Computed values

Within TASK, an N vacancy in the near-interface region of a SiO2/Si3N4 heterostructure (3.6 Å into the amorphous Si3N4 from interface 2, at a site bonded to 3 Si) (remark: one site in one model; the same calculation in HSE06 missed its lab check) is found to have a thermodynamic transition level ε(0/-1) relative to the valence band maximum of amorphous Si3N4 of 2.67 eV.